formula  space group  system  theory  remark  result  experiment
Cr₂Ti₂WC₅  R-3m, No. 166  Bi at the W position, 1 in every 4 substituted  PET-OMat-S (machine-learned potential)  -  ΔE_sub 7.75 eV  -
Te  Pm-3m  (111) surface, 10.9 Å film  HSE06  -  ionization energy 5.68 eV  Te (P3121): ionisation energy = 4.9 eV (photoemission threshold)
CrMn3S6  R-3  Zn substituting for Mn (site 2 of 2), 1 in 9  r²SCAN+rVV10  doubtful: it includes the strain energy of another functional's geometry  ΔE_sub 1.08 eV  -
CoNi₃Cu₄  P-4m2, No. 115  -  r²SCAN  -  electronic density of states near the Fermi level (within about 0.4 eV) 0.809 states/eV per atom; electron spin polarization in an energy window around E_F -57.74 %; highest spin magnetic moment among all atomic sites 1.958 μ_B  -